Formula  Symmetry  System  Theory  Remark  Result
Zr5Sb3  P63/mcm, #193  neutral Zr monovacancy (8-fold site), 32-atom simulation cell  r2SCAN  -  average outward displacement of the defect's nearest neighbors -0.073 Å; largest atomic shift in the host crystal 0.107 Å
Ga2SeS  R3m, #160  neutral Se-on-Ga antisite (next to 1 Ga and 3 Se), 28-atom simulation cell, with respect to the elemental phases  rev-vdW-DF2  doubtful  energy of formation 2.97 eV
LiSb3O4Cl2  Amm2  -  PBEsol  without LO-TO splitting  highest phonon wavenumber at q = 0 (without LO–TO splitting) 560 cm⁻¹
CrRh4Ga3  R-3m  neutral Ga-on-Rh antisite (8-fold site), 32-atom cell  PBEsol  -  N(E) within ~0.4 eV of EF 0.590 states/eV per atom; spin polarisation in the vicinity of the Fermi level 39.57 %; cell spin magnetic moment 12.92 μ_B; highest spin magnetic moment among all atomic sites 2.787 μ_B
In4Bi3SbS8  R-3m  -  AM05  doubtful: it includes the strain energy of another functional's geometry  E_f -0.40 eV/atom
gamma-TiAl  P4/mmm  -  TM  -  N(E) within ~0.4 eV of EF 0.889 states/eV per atom
Cu2NiCo  P3m1, #156  -  PBEsol  -  lowest zone-center optical phonon frequency (negative if imaginary) 91.86 cm⁻¹
Rb2MgFeH6  P-3m1  neutral Fe interstitial, 60-atom cell, from the pure elements  PBEsol  -  energy of formation 3.54 eV
NbKO3  Amm2, #38  substitutional Zr impurity at the Nb site, 1 of 8 replaced  r2SCAN  -  unit-cell parameter a 4.000 Å; cell parameter along the b axis 5.730 Å; c-axis length 5.746 Å; average distance from the dopant site to its 6 nearest neighbors 2.098 Å; lattice volume change on a per-atom basis 1.196 %
Ag2ScNaCl6  R3, #146  substitutional Hg impurity at the Ag site (site 2 of 2), 1 of 8 replaced  HSE06  -  energy of substitution 1.03 eV
Ti2RuAl3  P63/mmc  -  r2SCAN  -  N(E) within ~0.4 eV of EF 0.831 states/eV per atom
FeRuY2Si2  P-4m2, #115  substitutional Ge impurity at the Si site, 1 of 8 replaced  SevenNet-l3i5 (machine-learned potential)  -  energy of substitution 0.21 eV
AlCo6Ge  P4/mmm, #123  neutral Co monovacancy (site 3 of 3), 32-atom simulation cell, with respect to the elemental phases  r2SCAN  doubtful: it includes the strain energy of another functional's geometry  energy of formation 0.90 eV
Sc6ON4  C2/m, #12  -  OFR2  -  N(E) within ~0.4 eV of EF 0.276 states/eV per atom; formation energy referenced to the C2/m phases of Sc6N5 and Sc6O5 -38.29 meV/atom
Pb4MgS5  Immm, #71  neutral Pb monovacancy (site 2 of 2), 30-atom simulation cell, with respect to the elemental phases  PBEsol  -  energy of formation 1.99 eV
PdPt3Fe4  P4/mmm, #123  neutral H at an interstitial site, 32-atom simulation cell, with respect to the elemental phases  MS-PBEl  doubtful: it includes the strain energy of another functional's geometry  energy of formation 0.30 eV
K2Mg2AsBi  P4mm, #99  -  PET-OMat-S (machine-learned potential)  -  Hill-averaged shear modulus GH 14.44 GPa; Young's modulus (Voigt–Reuss–Hill average) 35.51 GPa; C11 51.01 GPa; C12 7.21 GPa; C13 12.42 GPa; C33 32.78 GPa
Mg2LaPt  Cmcm  (010) surface, 5.2 Å film  mBEEF  -  work function Φ 2.71 eV
LaAg2Zn  R-3m  (10-10) surface, 7.9 Å film  optB88-vdW  -  N(E) within ~0.2 eV of EF 0.766 states/eV per atom
WMoTa2S8  Pmm2, #25  -  LDA  -  volume per atom 17.6 Å³/atom
CuRhMg2Ba4  P-6m2, #187  substitutional Ag impurity at the Cu site, 1 of 4 replaced  MACE-MPA-0 (machine-learned potential)  -  energy of substitution -0.48 eV
YInO3  P63cm  Au substituting for In, 1 in 6  r2SCAN  -  energy of substitution 4.91 eV
Al3Zn3Zr2  Pmmm, #47  substitutional Ti impurity at the Zr site, 1 of 8 replaced  r2SCAN  -  energy of substitution 0.48 eV
MnMg5S6  C2/m, #12  substitutional Se impurity at the S site (site 1 of 2), 16.7% Se substitution  LDA  -  cell spin magnetic moment 5 μ_B; highest spin magnetic moment among all atomic sites 4.694 μ_B